Computed values

r2SCAN predicts that vanadium on the S site in RbTlS2O8 (space group #155) (substituted fraction x = 1/8) has a net magnetic moment of the simulation cell (spin only) of 1 μB and a largest atomic spin magnetic moment of 0.246 μB.
PBEsol predicts that Ge on the Ga site (site 2 of 2) in defect chalcopyrite MnGa2Se4 (25% Ge-doped) has a net magnetic moment of the simulation cell (spin only) of 9.083 μB and a largest atomic spin magnetic moment of 4.030 μB.
LDA predicts that Si on the P site (site 3 of 3) in Al4NP3 (space group #160) (substituted fraction x = 1/12) (remark: doubtful: the moment doesn't fit the electron count, so bands are partly filled on this k-mesh) has a net magnetic moment of the simulation cell (spin only) of 0.628 μB and a largest atomic spin magnetic moment of 0.286 μB.
PBEsol predicts that P on the S site (site 3 of 4) in BaAl4S7 (space group #31) (substituted fraction x = 1/14) has a net magnetic moment of the simulation cell (spin only) of 1 μB and a largest atomic spin magnetic moment of 0.371 μB.